* BaO (space group P63/mmc): HSE06 heat of formation -2.54 eV per atom [measured: BaO (Fm-3m): formation enthalpy -558.2 kJ/mol (298 K)]
* PbHfO4 (space group Cmmm): DD-RSH-CAM with spin-orbit coupling calculated E_gap 3.48 eV
* Rb2LiYCl6 (space group Fm-3m): r2SCAN+rVV10 shear modulus 15 GPa, elastic modulus 37 GPa
* CaTb3Sc4Te8 (space group R-3m): r2SCAN, for the best-conducting or the mean polarisation (remark: above a zero of ε1 at 2.03 eV that is too damped to count) lowest plasmon excitation energy (polarization-averaged or polarized along the best-conducting direction) 16.14 eV
* Ge5Te6 (space group Cc): r2SCAN heat of formation 0.06 eV per atom
* Ti10O13N3 (space group Cmcm): r2SCAN compression modulus 196 GPa
* CoPtO3 (space group R-3), element: O, hole: whole: r2SCAN, with a whole hole first-inflection energy of the oxygen K absorption edge with a full 1s core hole 530.6 eV, full-core-hole first-peak position in O 1s XAS 531.0 eV, full-core-hole (FCH) O 1s photoabsorption cross section at the lowest-energy peak 1.821 Mb, position of the most intense feature in the oxygen K-edge spectrum calculated with a full 1s hole 531.0 eV
* IrZnAl (space group I4mm): HSE06 calculated E_gap 0.00 eV
* nickel metavanadate (NiV2O6) (space group P2_1/c): r2SCAN+U lowest optical phonon frequency ω_opt(Γ) 131 cm⁻¹
* Mg2AlNbO6 (space group R3): r2SCAN shear modulus 106 GPa, elastic modulus 270 GPa
* silicon carbide (SiC) (space group Pmn2_1): r2SCAN net spin moment 0.00 μB per atom
* Rb4Hf2(O2)F10 (space group Pnnm): r2SCAN+rVV10 net spin moment 0.00 μB per atom
* Na3Li3Sb2F12 (space group Ia-3d): rev-vdW-DF2 calculated smallest direct band-gap energy Eg,dir 3.97 eV
* Si16BC14N (space group P-42m): r2SCAN aa component of the lattice thermal conductivity tensor at room temperature (BTE with r2SCAN force constants) 295.55 W/m·K, lattice thermal conductivity along the b axis at room temperature (BTE, r2SCAN) 295.55 W/m·K, c-axis phonon thermal conductivity κph at room temperature (Boltzmann transport equation, r²SCAN meta-GGA) 241.57 W/m·K, phonon mean free path at 50% cumulative lattice thermal conductivity at room temperature (BTE, r2SCAN) 465.0 nm, isotopically pure average lattice thermal conductivity at room temperature (r2SCAN, BTE) 308.52 W/m·K, τ_4ph⁻¹/τ_tot⁻¹ for heat-carrying modes (r2SCAN-BTE, T = 300 K) 1.3 %
* NdYIn2O6 (space group P31m): r2SCAN+rVV10 compression modulus 156 GPa
* Po2Te (space group P-3m1): optB86b-vdW volume per atom 35.3 Å^3/atom